Ta4NiIr7 [C2/m] / r²SCAN+rVV10 / density of electronic states g(E) within roughly 0.4 eV on either side of the Fermi level: 0.534 states/eV per atom / enthalpy of mixing ΔH_mix from the Cmmm end members TaIr2 and TaNi2: -10.17 meV atom⁻¹
monoclinic TaSrP2O8 [C2/m, no. 12] / r²SCAN / density of electronic states g(E) within roughly 0.4 eV on either side of the Fermi level: 0.315 states/eV per atom
tetragonal Ag2PdLiZr8 [I4/mmm, no. 139], [100], [001] shear strain component = +3% / r²SCAN / density of electronic states g(E) within roughly 0.4 eV on either side of the Fermi level: 0.674 states/eV per atom / strain-induced change in total energy: 3.399 meV atom⁻¹ / σ_shear: 1.770 GPa
hexagonal MoTaN2 [P-6, no. 174] / r²SCAN / density of electronic states g(E) within roughly 0.4 eV on either side of the Fermi level: 0.438 states/eV per atom
monoclinic PtSn2NbS8 [P2/m, no. 10] / rVV10 / density of electronic states g(E) within roughly 0.4 eV on either side of the Fermi level: 0.313 states/eV per atom / modulus of rigidity (Hill average): 20.45 GPa / VRH-averaged elastic modulus E: 52.26 GPa / ν_VRH: 0.278
monoclinic PtPdTa10 [C2/m, no. 12] / rev-vdW-DF2 / density of electronic states g(E) within roughly 0.4 eV on either side of the Fermi level: 0.875 states/eV per atom
hexagonal GaTi3C2 [P63/mmc, no. 194] / PBEsol / density of electronic states g(E) within roughly 0.4 eV on either side of the Fermi level: 0.298 states/eV per atom / modulus of rigidity (Hill average): 135.2 GPa / VRH-averaged elastic modulus E: 322.0 GPa / elastic tensor component C11: 380.2 GPa / elastic tensor component C12: 87.52 GPa / elastic tensor component C13: 79.86 GPa
orthorhombic In3Nb2HfTi6 [Cmmm, no. 65], -1.2% (001) biaxial strain / TASK / density of electronic states g(E) within roughly 0.4 eV on either side of the Fermi level: 0.948 states/eV per atom
orthorhombic Ni2NbSi2 [Fmmm, no. 69] / AM05 / density of electronic states g(E) within roughly 0.4 eV on either side of the Fermi level: 0.566 states/eV per atom
monoclinic ZnIrSr2 [Cm, no. 8] / PBEsol / density of electronic states g(E) within roughly 0.4 eV on either side of the Fermi level: 0.583 states/eV per atom
InAl3B2As6 [P3m1], on the lattice of InAl3B2P6 / r²SCAN+D4 / density of electronic states g(E) within roughly 0.4 eV on either side of the Fermi level: 0.068 states/eV per atom
AlB2-type tantalum diboride [P6/mmm, no. 191] / HSE12s / density of electronic states g(E) within roughly 0.4 eV on either side of the Fermi level: 0.293 states/eV per atom
Ti2TaNbCu8 [C2/m], -1% biaxial strain in the (010) plane / LDA / density of electronic states g(E) within roughly 0.4 eV on either side of the Fermi level: 0.456 states/eV per atom
monoclinic gallium antimonide (GaSb) [C2/m, no. 12] / PBEsol / density of electronic states g(E) within roughly 0.4 eV on either side of the Fermi level: 0.069 states/eV per atom
orthorhombic ordered WSi0.75Ge1.25 [Imm2, no. 44], pressurized to 10 GPa / HSE06 / density of electronic states g(E) within roughly 0.4 eV on either side of the Fermi level: 0.097 states/eV per atom
Al2Co [P4/mmm] / r²SCAN / density of electronic states g(E) within roughly 0.4 eV on either side of the Fermi level: 0.393 states/eV per atom / directionally averaged bare plasma frequency: 5.878 eV / Drude plasma frequency for light polarized in the basal plane: 6.402 eV / ħω_p,c: 4.656 eV / directionally averaged resistivity–mean free path product: 11.10 10⁻¹⁶ Ω m² / in-plane ρλ product: 9.329 10⁻¹⁶ Ω m²